{"formula": "Ag1 La1 Te2", "sg": "P-42_1m", "xc": "r2SCAN+rVV10", "ρ [g/cc]": 6.29, "energy above the convex hull of competing phases [meV/atom]": 82, "atomization energy per atom [eV/atom]": 4.23}
{"formula": "hydrogen-bonded SiH3OH···SH(CH3)", "xc": "B3LYP-D3(BJ)", "lengthening of the donor's bond on complexation [pm]": 1.15}
{"formula": "B1 Cl3 I1 K1", "sg": "P2_1", "xc": "DFT (r2SCAN)", "ρ [g/cc]": 2.61, "energy above the convex hull of competing phases [meV/atom]": 16, "atomization energy per atom [eV/atom]": 3.33}
{"formula": "I2 La2 Ru1", "sg": "R-3m", "xc": "optB86b-vdW", "mean atomic volume [Å³/atom]": 34.2}
{"formula": "Ba2(BH4)P", "sg": "P63mc", "xc": "DFT (r2SCAN)", "E_form [eV/atom]": -0.76}
{"formula": "Ba2BiScO5", "sg": "Ima2", "xc": "DFT (r2SCAN)", "net spin moment [μ_B/atom]": 0.00}
{"formula": "ReAl6H", "sg": "Cmcm", "case": "no spin", "xc": "DFT (r2SCAN)", "theoretical energy gap [eV]": 0.00}
{"formula": "C11H9O10", "sg": "P-3", "xc": "PBE0", "theoretical energy gap [eV]": 6.01}